Calculations on Ba2CaBi2 in Cmc21, #36 with hybrid DFT (HSE06) yield a calculated minimum vertical gap between the valence and conduction bands of 1.45 eV, a calculated band-gap energy (incl. SOC) of 0.95 eV and a calculated minimum direct band gap with spin-orbit coupling of 1.06 eV.

Calculations on BaNiScSe3 in P-1, #2 with r²SCAN+rVV10 yield a net magnetization of 0.00 μ_B/atom.